Calculated properties

compound & symmetry & system & method & remark & result \\
\hline
AgMg$_6$Rh & #12 & $\mathrm{Zn_{Mg}}$ center (13-fold site), sublattice concentration 1/24 & DFT (LDA) & doubtful: it includes the strain energy of another functional's geometry & substitution energy E$_{sub}$ 0.2 eV \\
AgGaHg$_2$S$_2$Se$_2$ & #42 & - & DFT-HSE06 & - & mixing energy relative to AgHg$_2$GaSe$_4$ and AgHg$_2$GaS$_4$ in the I$\bar{4}$2m structure 6.067 meV per atom \\
β-V2O5 & P21/m & K substituting for V (9-fold site), 1 in 8 & BEEF-vdW & doubtful: it includes the strain energy of another functional's geometry & substitution energy E$_{sub}$ 6.8 eV \\
Au$_3$SnSr$_2$Zn$_4$ & #115 & $\mathrm{v_{Au}}^{0}$ center (4-fold site), 30 atoms per supercell, pure elements as reference & optPBE-vdW & doubtful: it includes the strain energy of another functional's geometry & ΔE$_f$ 1.0 eV \\